First-principles data

Calculations on Zr3BN5 (P-62m, hexagonal) with r2SCAN yield a calculated density of 5.61 g/cm³, an E_hull (compound itself excluded from the hull) of 286 meV/atom, a cohesive energy per atom of 6.67 eV atom⁻¹ and an electronic DOS g(E_F) of 0.21 per eV per atom.
With r2SCAN, we obtain for SrSn2Se5 (strontium tin selenide) (C2/m, monoclinic) a calculated density of 5.15 g/cm³, an E_hull (compound itself excluded from the hull) of 39 meV/atom and a cohesive energy per atom of 3.49 eV atom⁻¹.
Calculations on LiAlHO (Cm) with r2SCAN+rVV10 yield a calculated density of 2.32 g/cm³, an E_hull (compound itself excluded from the hull) of 51 meV/atom, a cohesive energy per atom of 4.24 eV atom⁻¹ and an electronic DOS g(E_F) of 0.07 per eV per atom.
With r2SCAN, we obtain for KLi3Ti2F12 (P312) a calculated density of 1.10 g/cm³, an E_hull (compound itself excluded from the hull) of 135 meV/atom and a cohesive energy per atom of 4.80 eV atom⁻¹.
Calculations on ScPd2Ge (Fm-3m) with r2SCAN yield a calculated density of 8.58 g/cm³, a cohesive energy per atom of 4.81 eV atom⁻¹ and an electronic DOS g(E_F) of 0.43 per eV per atom.
With r2SCAN, we obtain for intermetallic Ti2Fe3Ga (P63/mmc, hexagonal) a calculated density of 6.84 g/cm³, an E_hull (compound itself excluded from the hull) of -28 meV/atom, a cohesive energy per atom of 4.68 eV atom⁻¹ and an electronic DOS g(E_F) of 0.48 per eV per atom.
With r2SCAN+rVV10, we obtain for CdZn2TeSe2 (Cmc21, orthorhombic) a calculated density of 5.62 g/cm³, an E_hull (compound itself excluded from the hull) of 31 meV/atom and a cohesive energy per atom of 2.79 eV atom⁻¹.
With r2SCAN+rVV10, we obtain for Ru2P2Se (P21, monoclinic) a calculated density of 7.49 g/cm³, an E_hull (compound itself excluded from the hull) of 43 meV/atom, a cohesive energy per atom of 5.27 eV atom⁻¹ and an electronic DOS g(E_F) of 0.12 per eV per atom.
With r2SCAN, we obtain for Zr2GeO6 (C2/c) a calculated density of 5.92 g/cm³, an E_hull (compound itself excluded from the hull) of 32 meV/atom and a cohesive energy per atom of 6.67 eV atom⁻¹.
Calculations on intermetallic Ta2NbCo9 (R-3m, rhombohedral) with r2SCAN yield a calculated density of 11.50 g/cm³, an E_hull (compound itself excluded from the hull) of 28 meV/atom, a cohesive energy per atom of 5.47 eV atom⁻¹ and an electronic DOS g(E_F) of 0.74 per eV per atom.
Calculations on HfTi2O5 (Cmc21) with r2SCAN+U yield a calculated density of 5.76 g/cm³ and an E_hull (compound itself excluded from the hull) of 37 meV/atom.
With r2SCAN, we obtain for Hf2Ga2N (P-3m1) a calculated density of 10.89 g/cm³, an E_hull (compound itself excluded from the hull) of 174 meV/atom, a cohesive energy per atom of 5.53 eV atom⁻¹ and an electronic DOS g(E_F) of 0.32 per eV per atom.